DFT results

## gaseous NCl, name: nitrogen monochloride
binary-encounter-Bethe (BEB) theory on Hartree-Fock orbitals with an ωB97M-V threshold results
remark: not checked against measurements
total electron-impact ionization cross section at 100 eV: 4.47 Å²
total electron-impact ionization cross section at 200 eV: 3.61 Å²
total electron-impact ionization cross section at 500 eV: 2.14 Å²
total electron-impact ionization cross section at 1000 eV: 1.30 Å²

## the gas-phase protolysis In(CH3)3 + HCOOH → In(HCOO)(CH3)2 + CH4
PBE0-D3(BJ)//ωB97X-D3(BJ) results
reaction enthalpy at 298 K: -156.6 kJ/mol